DFT results

At the rev-vdW-DF2 level, CHCCHCHC* on the N-terminated ε-TaN(10-11) surface shows a shortest bond from adsorbate C to surface Ta of 2.13 Å, a longest C-C bond length within the adsorbate of 1.46 Å and a longest C-H bond length within the adsorbate of 1.11 Å.
At the rev-vdW-DF2 level, CNH on the Al-terminated (110) surface of Al3Ta shows a shortest bond from adsorbate C to surface Ta of 2.10 Å, a shortest bond from adsorbate C to surface Al of 2.10 Å, a shortest bond from adsorbate N to surface Al of 1.92 Å, a C-N bond length within the adsorbate of 1.35 Å and a N-H bond length within the adsorbate of 1.02 Å.